DFT results

optB88-vdW//rev-vdW-DF2 predicts that OH/RhSi(011) adlayer system with Si termination (MnP-type, b < a < c) (1.58 nm² of surface per periodic cell) (remark: not checked against measurements; the surface itself rearranges; at best metastable in rev-vdW-DF2; lies above a mixture of thinner and denser layers in rev-vdW-DF2) has a mean formation energy per adsorbate (13.3 per nm², against H2O(g) and H2(g)) of -0.72 eV.